Simulation summary

formula, case, theory, remark, result
"silicon-doped cubic BN (space group F-43m), 3.12% N-site substitution, 2.7×10²¹ cm⁻³", "ordered neutral dopants, r2SCAN lattice parameters of the pristine host, site symmetry 3m, spin-orbit coupling neglected", r²SCAN, "not checked against measurements; another form is close in energy, and other methods may prefer it", shift on doping of the fourth-lowest level into which the valence band edge splits (majority spin) 1.625 eV; spectral weight of the fourth-lowest level into which the valence band edge splits (majority spin) 16 %
"SiC (polytype 4H, P63mc) with 3.8×10²⁰ cm⁻³ of N impurities at 0.781% occupancy of the Si sublattice", "neutral dopants periodically arranged on quasi-cubic sites (4 C neighbors, Cs symmetry), undoped lattice constants from r2SCAN, SOC omitted", TASK on r2SCAN geometries, "not checked against measurements; another form is close in energy, and other methods may prefer it", shift on doping of the fourth-lowest level into which the valence band edge splits (minority spin) 0.471 eV; spectral weight of the fourth-lowest level into which the valence band edge splits (minority spin) 13 %